Computed values

compound & space group & case & theory & full width at half maximum of the defect emission at 300 K [eV] & Huang–Rhys parameter S of the defect center \\
\hline
ordered Mg$_{0.75}$Cd$_{0.25}$S & P-43m & Li on the Mg site ($\mathrm{Li_{Mg}}$) & the study of a defect (r2SCAN, along one configuration coordinate) & 0.52 & 31.5 \\